compound; space group; theory; NN Rh–Ga separation [Å]; NN Rh–W separation [Å]
GaWRh2; P4/mmm, no. 123; r²SCAN; 2.60; 2.73